Computed values

Sr3 Zn1 (#123) was studied in BEEF-vdW, where its theoretical band gap equals 0.00 eV.
K2WO2F4 (C2/m) was studied in vdW-DF2, where its theoretical band gap equals 2.15 eV.